With HSE06 on r2SCAN geometries, we obtain for an O atom (bonded to 1 In, 1 Ga and 1 Zn; 3.76 Å from the defect) at interstitial H (charge -1; as a hydroxyl; nearest metals Zn at 2.3 Å, Zn at 2.5 Å, In at 2.6 Å, In at 2.6 Å and Ga at 3.0 Å) in a-InGaZnO4 model prepared by cooling at 3 K/ps (remark: such values missed their lab check; a learned potential made the glass; it may ionize in a larger cell; metals trap two of the electrons, and in HSE06 such forms are almost never as stable as charge +1) a quadrupole coupling C_Q of ¹⁷O of 4.74 MHz.